Computed values

We ran HSE06-D3(BJ) on r2SCAN+rVV10 geometries on an antiparallel bilayer of WSi2N4 in AbBcBbA AcCbCcA stacking (anion positions in capital letters, lowest atomic plane first) (remark: not checked against measurements; sensitive to the layer spacing, which this method didn't relax) and found that its energy relative to AbBcBbA BaAcAaB stacking is 118.96 meV per unit cell.